At the HISS level, the (11-20) Ni2Co3Ir surface (P3m1) (3.8 Å slab) (remark: doubtful: it includes the strain energy of another functional's geometry) shows a surface energy of 1.76 J/m2. At the r2SCAN+rVV10 level, the (001) surface of CaCo4Sn6 (I-42m) (13.9 Å film) shows a surface energy of 1.26 J/m2. According to BEEF-vdW, the (0 1 0) HgNa2F4 surface (C2/m) (5.1 Å slab) (remark: doubtful: it includes the strain energy of another functional's geometry) has a surface energy of 0.48 J/m2. According to DFT-PBEsol, the (0 1 0) ordered Cd0.75Zn0.25Se0.75Te0.25 surface (Cm) (6.4 Å slab) has a surface energy of 0.29 J/m2.